First-principles data

DFT-HSE06 gives a complex of a Cu interstitial defect and a substitutional Al impurity at the Si site in α-quartz silicon dioxide (charge -1, spin 1/2, about C2 symmetry, nucleus: Cu with 2 O at 2.07 Å and 1 Si at 2.30 Å, part of the defect and with the most spin) (remark: not checked against measurements; this charge is never the stable one) a CQ(⁶³Cu) of -32.5 MHz and an EFG asymmetry parameter η of 0.44.